Calculations on neutral V_{Fe} in BaLa₂FeS₅ [I4/mcm, no. 140] (supercell of 36 atoms) with hybrid DFT (HSE06) yield a computed highest occupied to lowest unoccupied eigenvalue gap of 1.039 eV, a M_tot per cell of 14 Bohr magnetons and a largest local magnetic moment (spin contribution) of 3.822 Bohr magnetons.

Calculations on a (110) film of MgNi2Ga (about 8 Å thick, with Sn for the outermost Ga) with hybrid DFT (HSE06) yield a density of states N(E) averaged over approximately EF ± 0.2 eV of 0.420 states/eV per atom.

Experimentally, GeSb2Te4 (layered tetradymite-like, R-3m) has a formation enthalpy of -79.14 kJ/mol, or -0.1172 eV/atom (298 K, silver-saturated, extrapolated from 455-505 K, EMF of galvanic cells). Calculations on GeSb₂Te₄ [Pbam, no. 55] with DFT (r2SCAN) (remark: doubtful: it includes the strain energy of another functional's geometry) yield an enthalpy of formation of -0.03 eV/atom.

Calculations on Mg_{Ag} (next to 10 Ag and 2 Al) in Ag₂Al [P2/m, no. 10] (site fraction 1/16) with DFT (PBEsol) yield a density of states N(E) averaged over approximately EF ± 0.4 eV of 0.260 states/eV per atom.

With HSE12s, we obtain for a (010)-oriented HfNiGe surface [Pnma, no. 62] (9.6-Å-thick slab) an E_vac − EF of 4.38 eV.

With DFT (PBEsol), we obtain for W2RuSe4 [P-1] a K0 of 53 GPa.

With hybrid DFT (HSE06), we obtain for the (100) surface of Cd2SnGeAs4 [I-4] (15.1 Å film) a CBM depth below vacuum of 3.84 eV.

Calculations on Si substituting for C in Sc4CSn2 [I4/mmm] (1 in 5) with hybrid DFT (HSE06) yield a computed highest occupied to lowest unoccupied eigenvalue gap of 0.000 eV.